Q: What does rev-vdW-DF2 give for Ni(iPr-amd)2 adsorbed on Ni/Si-terminated NiSi(111) precovered with 2.6 H per nm² (1.54 nm² cell, iPr-amd: N,N'-diisopropylacetamidinate) (remark: the surface itself rearranges; the layer rearranges into a higher form than its reference, and a lower one may exist)?
A: The net Bader charge on the adsorbate is -1.10 e, the work function change on adsorption is -1.21 eV and the highest harmonic wavenumber of the adsorbate is 3100 cm-1.

Q: What does r²SCAN+rVV10 give for SiMe3(NMe2) adsorbed on a free monolayer of MoS2 (molecular adsorbate, areal density 0.72 nm⁻²)?
A: The net Bader charge on the adsorbate is 0.01 e and the vacuum level shift on adsorption is -0.21 eV.

Q: What does r²SCAN+rVV10 give for tBuCOOH adsorbed on bare θ-TaN(0001), ending in Ta (molecular adsorbate, areal density 1.12 nm⁻²) (remark: the surface is metastable, as it has a lower form; at best metastable, as a reacted form is lower in r2SCAN+rVV10)?
A: The net Bader charge on the adsorbate is -1.20 e and the work function change on adsorption is -1.33 eV.

Q: What does rev-vdW-DF2 give for TaHCp2 adsorbed on Si-terminated TaSi2(10-12)?
A: The net Bader charge on the adsorbate is 0.25 e, the work function change on adsorption (one adsorbate per 2.04 nm²) is -1.02 eV and the highest harmonic wavenumber of the adsorbate is 3163 cm-1.

Q: What does rev-vdW-DF2 give for CH3CH2CH2 adsorbed on Al/Rh-terminated RhAl(110)?
A: The net Bader charge on the adsorbate is -0.19 e, the work function change on adsorption (one adsorbate per 1.01 nm²) is -0.40 eV and the highest harmonic wavenumber of the adsorbate is 3010 cm-1.

Task: estimate the rev-vdW-DF2 result for MoO(acac) adsorbed on Mo(321) (acac: acetylacetonate).
Answer: net Bader charge on the adsorbate -2.20 e, work function change on adsorption (one adsorbate per 1.11 nm²) -0.58 eV and highest harmonic wavenumber of the adsorbate 3019 cm-1

Task: estimate the rev-vdW-DF2 result for adsorbed cyclo-C(CCH)CCCHCH on the (211) surface of iridium.
Answer: net Bader charge on the adsorbate -0.78 e, work function change on adsorption (one adsorbate per 1.09 nm²) -0.69 eV and highest harmonic wavenumber of the adsorbate 3123 cm-1

Task: estimate the rev-vdW-DF2 result for TiNI2 adsorbed on N/Ti-terminated TiN(100).
Answer: net Bader charge on the adsorbate -0.70 e, work function change on adsorption (one adsorbate per 1.07 nm²) 1.15 eV and highest harmonic wavenumber of the adsorbate 841 cm-1

Q: What does r²SCAN+rVV10 give for hexafluoroacetylacetone (enol) adsorbed on amorphous Si3N4 with 4.3 NH2 and 4.3 NH per nm² (molecular adsorbate, areal density 0.86 nm⁻²) (remark: one small patch, and a learned potential made the glass; the surface is metastable, as it has a lower form; at best metastable, as a reacted form is lower in r2SCAN+rVV10)?
A: The net Bader charge on the adsorbate is -0.09 e and the vacuum level shift on adsorption is 0.36 eV.

Q: What does r²SCAN+rVV10 give for NH3/fluorinated m-ZrO2(-111) (18.0 F nm⁻²) (molecular adsorbate, areal density 0.75 nm⁻²) (remark: the surface is metastable, as it has a lower form; a bond of the surface opens)?
A: The net Bader charge on the adsorbate is 0.14 e and the vacuum level shift on adsorption is -0.51 eV.

Task: estimate the rev-vdW-DF2 result for CHCHCHCHCHCC(ads) on Cu(111).
Answer: net Bader charge on the adsorbate -0.98 e, work function change on adsorption (one adsorbate per 0.9 nm²) -0.74 eV and highest harmonic wavenumber of the adsorbate 3059 cm-1

Task: estimate the r²SCAN+rVV10 result for Cl atom adsorbed on an otherwise clean α-MoO3(010) slab (θ = 0.77 nm⁻²).
Answer: net Bader charge on the adsorbate -0.02 e, vacuum level shift on adsorption 0.05 eV and magnitude of the adsorbate's Hirshfeld spin moment 0.90 μB